{"compound": "hexagonal Al1 C1 Ti2", "space_group": "P63/mmc", "system": "F at a vacancy trap on the Al sublattice, nearest neighbors of F: 3 Ti", "method": "r2SCAN", "remark": "rough, from a coarse k-mesh", "V_rel [Å3]": -0.7}
{"compound": "aqueous HF attack on the In-O bond joining In(OH)2(H2O) and OSn(OH)3 in a cluster model of an In/Ga/Zn/Sn oxide like IGZO or ITO", "system": "plus 3 explicit H2O, etchant conc. 1 M, route beginning with attachment of the incoming group to the metal", "method": "PBE0-D3(BJ)/SMD//B3LYP-D4", "remark": "this method missed its lab check; the change with temperature is unreliable; the metal has fewer neighbors than in many solids, so may react far more easily than its film; the metal may hold too few waters; ωB97M-V's barriers on metals are below measured ones; forms with a further bridge, which can be much lower, were left out", "common logarithm of the transition-state theory (TST) rate per bond per second in 1 molar etchant at 80 °C": 6.8}
{"compound": "a rearranged form of bare monoclinic HfO2(001), after adsorbing 11.4 HBr per nm²", "system": "1.05 nm² cell", "method": "r²SCAN+rVV10", "remark": "a rebuilt layer, which a real surface needn't reach", "mean QTAIM (Bader) atomic charge of surface Hf in the modified surface, 1 added Br attached [e]": 2.71, "pre-modification average Hf–O back-bond distance (bonds that remain unbroken) at surface Hf sites that bind 1 added Br [angstrom]": 2.101, "mean Hf–O back-bond length after modification, intact back bonds of surface Hf bonded to 1 added Br [angstrom]": 2.108}
{"compound": "amorphous oxide with a metal composition of In:Ga:Zn = 1:4:1", "system": "H atom (neighbours Ga at 1.62 Å (which has 3 O), Ga at 1.79 Å (4 O); nearest O at 2.49 and 2.69 Å) at an O vacancy holding two H (charge 0; as two H on metals; the missing O was bonded to 3 Ga and 1 Zn; nearest metals Ga at 1.7 Å, Ga at 2.0 Å, Ga at 2.4 Å, Zn at 2.7 Å and Ga at 3.5 Å)", "method": "r2SCAN", "remark": "such values missed their lab check, which had only other elements; a learned potential made the glass", "²H QCC (C_Q) [MHz]": 0.087, "quadrupolar asymmetry parameter η_Q": 0.20}
{"compound": "single Re atom adsorbed on the bare Ta-terminated θ-TaN(0001) surface", "method": "rev-vdW-DF2", "nearest Ta neighbor distance in the transition-state geometry of the most favorable hop [angstrom]": 2.43, "elevation above the unadsorbed surface's outermost atom at the activated state of the easiest hop [angstrom]": 1.85, "Bader partial charge at the lowest-barrier hop's transition state [e]": -0.86, "adatom spin moment magnitude (Hirshfeld) at the lowest-barrier hopping saddle point [μB]": 0.00}
{"compound": "Cu interstitial near the amorphous Al2O3/amorphous InGaZnO4 interface", "system": "1.2 Å inside a-InGaZnO4 from interface 1, O coordination number 4 (q = +3) and 3 (q = +1)", "method": "TASK", "remark": "one site in one model; shallow levels aren't counted", "stable charge state at the VBM of amorphous InGaZnO4 [e]": 2, "defect charge state with the Fermi level at the conduction band edge of amorphous InGaZnO4 [e]": 1}
{"compound": "bare TiN(100)", "system": "surface Ti atom (bonded to 5 N, and to O of the adsorbate; 0.1 Å below the adsorbate-free surface's top heavy atom; one of 2 alike) beside intact adsorbed RuCpEt(CO)2, coverage 0.86 per nm²", "method": "PBEsol ΔSCF on r²SCAN+rVV10 geometries", "remark": "its lab check passed, but had no case like this", "ΔE_B(Ti 2p3/2) relative to the substrate line [eV]": 0.19}
{"compound": "Mg1 O1", "system": "substitutional B on the Mg site next to an O vacancy defect, charge +1, atom: O with 1 B at 1.43 Å and 4 Mg at 2.15 to 2.25 Å, 1.4 Å from the defect", "method": "r²SCAN ΔSCF", "remark": "such values missed their lab check", "ΔE_B(O 1s) relative to the perfect crystal [eV]": 1.92, "initial-state contribution to the O 1s core-level shift relative to the perfect crystal [eV]": 2.09, "screening contribution to the O 1s binding-energy shift with respect to the pristine crystal [eV]": -0.17}